Simulation summary

[r²SCAN+rVV10] Rb2CdF4 (space group #139): shear modulus G = 18 GPa, modulus of elasticity = 47 GPa
[r²SCAN+rVV10] LuGaBr (space group #164): total magnetic moment per atom = 0.0 μ_B/atom